First-principles data

cubic FeLaO3 (space group Pm-3m, #221); MACE-MPA-0 (machine-learned potential); total energy with respect to the P4/mbm structure 58.95 meV atom⁻¹
WSe3 (space group P-421m, #113); SevenNet-0 (machine-learned potential) (remark: doubtful: it includes the strain energy of another functional's geometry); total energy with respect to the P4/mbm structure 273.8 meV atom⁻¹